Simulation summary

[HSE06] Ge2Sb2S5, sheet: calculated VBM–CBM gap = 0.98 eV
[LDA] cubic Ge₃N₄ (germanium(IV) nitride) [I4̄3d, cubic]: heat of formation = -0.29 eV/atom; vs observed: Ge3N4 (phase not stated): formation enthalpy = -15.7 kcal/mol (298 K)
[revPBE+D3(BJ)] trigonal GaAl₂As₃ [P3m1, trigonal], ε_biax = +1.5% in the (0001) plane: strain energy = 5.003 meV per atom, mean in-plane stress σ∥ (positive = tensile) = 2.375 GPa
[vdW-DF-C09] orthorhombic ordered NiGe₀.₅Si₀.₅ [Pmn2₁, orthorhombic], ε_biax = -1% in the (010) plane: average DOS within approximately ±0.2 eV of the Fermi level = 0.300 states/eV per atom, strain energy = 1.528 meV per atom, mean in-plane stress σ∥ (positive = tensile) = -1.893 GPa
[GGA-PBEsol] hexagonal LiFeN [P6₃mc, hexagonal], +1.5% strain applied along the [0001] axis: strain energy = 0.549 meV per atom, axial stress under uniaxial loading (tensile positive) = 1.395 GPa
[r²SCAN] neighborite (sodium magnesium fluoride), under biaxial strain of +2.25% in the (001) plane, other dimensions fixed: ⟨dNN⟩ = 2.062 angstrom, minimum distance from Mg to its nearest neighbors = 1.995 angstrom, longest Mg–neighbour distance in the first coordination sphere = 2.014 angstrom
[GGA-PBE] tetragonal MoWO₅ [I4mm, tetragonal], pressurized to 9 GPa: V/N = 16.7 Å³/atom
[LDA] PbGe3 [P3m1] (remark: without LO-TO splitting): highest Γ-point phonon frequency = 253 cm-1